1. SrCuBi (space group P-6m2): PET-MAD-S 1.6 (machine-learned potential) single-crystal elastic constant C44 23.78 GPa, Poisson's ratio (Voigt–Reuss–Hill average) 0.237, longitudinal acoustic velocity (polycrystalline average) 3.442 km s⁻¹, S-wave velocity of the polycrystalline material 2.022 km s⁻¹, θ_D from elastic constants 219.8 K
2. TlBiSTe (space group R3m): GGA-PBEsol B_0 39 GPa
3. BaFeSeO6 (space group P312), on the lattice of BaFeTeO6: r2SCAN+SOC net magnetization 0.22 μB/atom
4. Ga3Al2P4As (space group R3m), on the lattice of In3Al2P4As: GGA-PBEsol electron effective mass 0.06 m0
5. Sr2Bi2O7 (space group Imma): SevenNet-0 (machine-learned potential) min. optical phonon freq. at Γ (imag. as negative) 53.32 cm-1
6. C22H15I2O6P (space group P1): HSE06+D3(BJ) calculated minimum direct band gap 3.692 eV
7. Pt2AuSn4 (space group R-3m): r²SCAN atomic volume 22.1 Å³ per atom
8. NiAs-type PtBi (space group P63/mmc): r²SCAN single-crystal elastic constant C13 85.01 GPa, single-crystal elastic constant C33 219.2 GPa, single-crystal elastic constant C44 32.67 GPa, Poisson's ratio (Voigt–Reuss–Hill average) 0.372, longitudinal acoustic velocity (polycrystalline average) 3.347 km s⁻¹, S-wave velocity of the polycrystalline material 1.512 km s⁻¹
9. AgTi4 (space group R-3m): RPA@r2SCAN formation energy from the elements 0.06 eV/atom
10. VW8 (space group I4/mmm): GGA-PBEsol formation energy from the elements -0.04 eV/atom
11. Ga5B3N7Sb (space group P3m1): rVV10 min. optical phonon freq. at Γ (imag. as negative) 23.94 cm-1
12. SnPb2STe2 (space group Imm2): r²SCAN calculated E_g 0.39 eV